* hexagonal W₂Se₃Te (P6̄m2, hexagonal), P3m1 order with 15% unlike pairs: PBE+D3(BJ) direction-averaged hole mass mh (harmonic mean) 1.013 m_e, E − E(P3m1 order, 6% unlike pairs) 1.054 meV per atom
* trigonal NaLiS₂ (P3m1, trigonal): PBEsol+D3 direction-averaged hole mass mh (harmonic mean) 1.237 m_e
* triclinic In₂PO₅ (P1̄, triclinic): PBEsol (remark: doubtful) direction-averaged hole mass mh (harmonic mean) 2.165 m_e
* monoclinic Ga₇AlSb₃As₅ (Cm, monoclinic): r2SCAN (remark: doubtful: the gap is so narrow that the bands may be inverted) direction-averaged hole mass mh (harmonic mean) 0.098 m_e
* GeTe, sheet: rev-vdW-DF2 direction-averaged hole mass mh (harmonic mean) 0.140 m_e
* monoclinic Ge₃SnO₈ (P2/m, monoclinic): r2SCAN direction-averaged hole mass mh (harmonic mean) 1.354 m_e
* monoclinic BaTiO₂S (Pm, monoclinic): r2SCAN direction-averaged hole mass mh (harmonic mean) 0.729 m_e
* orthorhombic Ga₂AlP₃ (Cmc2₁, orthorhombic), +2.4% biaxial strain in the (100) plane: revPBE direction-averaged hole mass mh (harmonic mean) 0.313 m_e
* orthorhombic Zr₃GeO₈ (Pmmm, orthorhombic): r2SCAN direction-averaged hole mass mh (harmonic mean) 2.126 m_e
* orthorhombic antimony selenide iodide (SbSeI) (Pnma, orthorhombic), +1% uniaxial strain along [100]: PBEsol+D3(BJ) (remark: doubtful) direction-averaged hole mass mh (harmonic mean) 0.597 m_e
* rhombohedral MgZn₄Se₃Te₂ (R3m, rhombohedral): PBE+D4 direction-averaged hole mass mh (harmonic mean) 0.248 m_e
* tetragonal SrPbTi₂O₆ (P4/mmm, tetragonal), -1% biaxial strain in the (001) plane: r2SCAN (remark: doubtful) direction-averaged hole mass mh (harmonic mean) 0.841 m_e